GGA-PBE predicts that ε-FeSi (P213) (-0.5% biaxial strain in the (111) plane) has a ΔE vs. the undeformed cell of 0.862 meV atom⁻¹ and a mean biaxial stress (tension positive) of -2.467 GPa.
GFN1-xTB (tight binding) gives cubic ordered InAs₀.₇₅P₀.₂₅ (P-43m, no. 215) (+2.4% (001) biaxial strain, out-of-plane dimension fixed) a ΔE vs. the undeformed cell of 11.18 meV atom⁻¹ and a mean biaxial stress (tension positive) of 2.554 GPa.
DFT-LDA gives In6TeSe2S3 (Cm) (-3.6% uniaxial strain along [100], other dimensions held) (remark: doubtful: it includes the strain energy of another functional's geometry) a ΔE vs. the undeformed cell of -2.084 meV atom⁻¹.
MEAM (force field) gives TiNiAl2 (I4/mmm) (+4.5% uniaxial strain along [001], other dimensions held) (remark: doubtful: it relaxed to a cell whose proportions differ from the given one's by over 8%) a ΔE vs. the undeformed cell of 13.61 meV atom⁻¹ and a σ (uniaxial, tension positive) of 6.078 GPa.